PET-OMat-S (machine-learned potential) gives VCo2Pb in Fm-3m an energy of formation of 0.29 eV/atom.
GGA-PBEsol predicts that Nb4Cr2IrRh in P4/mmm has an energy of formation of -0.20 eV/atom.
r²SCAN predicts that Au2Ge3 in P63/mmc has an energy of formation of 0.17 eV/atom.
TM predicts that Au2InSb in P-1 (remark: doubtful: it includes the strain energy of another functional's geometry) has an energy of formation of -0.07 eV/atom.
HSE06+D3(BJ) gives HfSe3 in Cmcm (remark: doubtful: it includes the strain energy of another functional's geometry) an energy of formation of -1.20 eV/atom.
MS-B86bl predicts that Ir3GaGe2 in P6/mmm (remark: doubtful: it includes the strain energy of another functional's geometry) has an energy of formation of -0.23 eV/atom.
r2SCAN+rVV10 predicts that Cd2SnCuS4 in Imm2 has an energy of formation of -0.30 eV/atom.
GGA-PBEsol predicts that LuSiO in R-3m has an energy of formation of -2.21 eV/atom.
r²SCAN gives CaTiN2 in P3m1 an energy of formation of -1.35 eV/atom.
r²SCAN gives Pd5CdSb in P4/mmm an energy of formation of -0.40 eV/atom.
LDA gives Rb2SnSb2 in Ibam an energy of formation of -0.35 eV/atom.
SG4 gives PbZnTe2 in R3m (remark: doubtful: it includes the strain energy of another functional's geometry) an energy of formation of -0.14 eV/atom.
GGA-PBEsol gives Fe5Ni7 in Cmmm an energy of formation of -0.02 eV/atom.
mBEEF gives MgGaAlSe2TeS in P1 (P1 order with 50% unlike pairs) (remark: doubtful: it includes the strain energy of another functional's geometry) an energy of formation of -0.93 eV/atom.
GGA-PBEsol gives Ba2Ca2Hg4BiSb3 in Cm an energy of formation of -0.66 eV/atom.
HSE06 gives In4SbTe3S in Cm (remark: doubtful: it includes the strain energy of another functional's geometry) an energy of formation of -0.31 eV/atom.
LDA gives NaSrSb in P63/mmc an energy of formation of -0.89 eV/atom.
r²SCAN predicts that CrPd3Rh5 in Imm2 (remark: doubtful) has an energy of formation of -0.01 eV/atom.
LDA predicts that Ga4Al2PSb5 in P3m1 (remark: doubtful: it includes the strain energy of another functional's geometry) has an energy of formation of -0.15 eV/atom.
rSCAN predicts that Ge4SeTe3 in Cm (remark: doubtful: it includes the strain energy of another functional's geometry) has an energy of formation of -0.06 eV/atom.
r2SCAN+D3(BJ) predicts that Zn4SbP3Cl4 in Cm has an energy of formation of -0.77 eV/atom.
r²SCAN gives GeC in P3m1 an energy of formation of 0.83 eV/atom.
GGA-PBEsol gives Pb2GeZnTe4 in Cmmm an energy of formation of -0.15 eV/atom.
GGA-PBEsol predicts that Ba2SnP2 in Immm has an energy of formation of -0.84 eV/atom.
vdW-DF2 gives Cu3AsS3Se in Aem2 (remark: doubtful: it includes the strain energy of another functional's geometry) an energy of formation of -0.21 eV/atom.
r²SCAN predicts that PdCu2Li2 in R-3m has an energy of formation of -0.16 eV/atom.
MACE-MPA-0 (machine-learned potential) gives Pb3ZnSnS5 in R3m an energy of formation of -0.47 eV/atom.
GGA-PBEsol predicts that SrCu2PF8 in P-1 has an energy of formation of -2.06 eV/atom.
r²SCAN gives MnPt2Cd in P4/mmm an energy of formation of -0.57 eV/atom.
r²SCAN gives ordered InP0.4As0.4Sb0.2 in C2 an energy of formation of -0.34 eV/atom.
r²SCAN gives Zr2Pt6B in Fm-3m an energy of formation of -0.79 eV/atom.
SevenNet-0+D3(BJ) (machine-learned potential) gives ScIn6GaN8 in P3m1 an energy of formation of -0.30 eV/atom.